Calculated properties

[r2SCAN] interstitial H in amorphous In-Ga-Zn oxide (In:Ga:Zn = 5:1:6), charge 0, with H bonded to Ga at 1.78 Å, and 1.94 Å from the nearest O (remark: a learned potential made the glass): Bader charge of H = -0.12 e
[CCSD(T)//ωB97X-D3(BJ)] gas-phase dissociative ionization e⁻ + Te(OH)(OMe) → Te(OMe) + OH⁺ + 2 e⁻ (remark: not checked against measurements): thermochemical threshold energy at 0 K = 15.83 eV
[HSE06] quartz (silicon(IV) oxide) (P3₂21), P atom occupying a Si lattice site (P_Si), total magnetization (μB): 1 for q = 0, 0 for q = -1, metastable minimum for q = -1 (remark: one charge is never the lowest (negative U); such barriers missed their lab check, and real ones can be far lower): Marcus capture barrier (electron capture at charge 0) = 0.00 eV, Marcus capture barrier (hole capture at charge -1) = 1.60 eV
[r2SCAN+rVV10] perovskite SrTiO₃ with 1 V_Sr + 1 V_O per 4 f.u., most favorable arrangement found, cell and ions relaxed, space group P1, referred to pseudo-cubic axes a ≤ b ≤ c (remark: this method missed its lab check; functionals disagree on whether it's polar; the cell is polar, so this may be a frozen ferroelectric's response; omits the quantum motion that keeps real SrTiO3 non-polar): soft-mode frequency along a = 236 cm-1, soft-mode frequency along b = 107 cm-1, soft-mode frequency along c = 220 cm-1, soft-mode share of the ionic permittivity along a = 0.33, soft-mode share of the ionic permittivity along b = 0.15, soft-mode share of the ionic permittivity along c = 0.11
[RPBE//rev-vdW-DF2] incoming H atom adsorbed on Mo(321) with 10.8 H per nm² already on the surface, lateral cell area: 1.11 nm² (remark: the same calculation in rev-vdW-DF2 missed its lab check on clean surfaces): formation energy (against H2(g)) = -0.23 eV, change in adsorption energy from the clean surface (positive if weaker) = 0.46 eV
[rev-vdW-DF2] pristine (100) face of TiN, ordered monolayer of the phosphonic acid C6H7O3P (R-PO(OH)2 → RPO3* + H2, R = phenyl), 3.2 molecules/nm², 2 per cell (remark: this kind of calculation missed its lab check; such tilts were far too large): mean tilt of the tails from the surface normal = 4 degrees
[r2SCAN ΔSCF on r2SCAN+rVV10 geometries] bare cubic TaN(100), distorted, S atom (bonded to H and C, and to Ta of the surface) of intact adsorbed EtSH, coverage 0.65 per nm² (remark: its lab check passed, but had no case like this; the thin slab distorts; the surface is metastable, as it has a lower form; the slab is probably too thin, so it may be 0.4 eV off): core-level S 2p3/2 binding energy (from the Fermi level, calibrated to one measured line) = 164.25 eV
[scalar-relativistic Hartree-Fock] carbon–tellurium neutral-atom pair in isolation, energy: CM frame, scattering: classical, potential: repulsive part, state: lowest found (remark: not checked against measurements): momentum-transfer cross section (at 100 eV) = 3.05 Å², momentum-transfer cross section (at 300 eV) = 1.69 Å², momentum-transfer cross section (at 1000 eV) = 0.795 Å², momentum-transfer cross section (at 3000 eV) = 0.342 Å²